Within DD-PBE0 on HSE06 geometries, the B_Al-V_N associate in AlN (charge +2, spin 1/2, about Cs symmetry, nucleus: Al with 4 N at 1.88 to 1.98 Å, 3.09 Å from the atom with the most spin) (remark: the isotropic part lacks core polarization) is found to have a ²⁷Al isotropic hyperfine coupling constant of 6.90 MHz and a b(²⁷Al) = (A_∥ − A_iso)/2 of 0.35 MHz. Within HSE06 hybrid DFT, the Hf_Al-Zn_Al associate in α-Al₂O₃ (R-3c) (charge -1, spin 1/2, about C1 symmetry, nucleus: Al with 6 O at 1.81 to 2.00 Å, 3.27 Å from the atom with the most spin) (remark: the isotropic part lacks core polarization) is found to have a ²⁷Al isotropic hyperfine coupling constant of 13.6 MHz and a b(²⁷Al) = (A_∥ − A_iso)/2 of 0.69 MHz.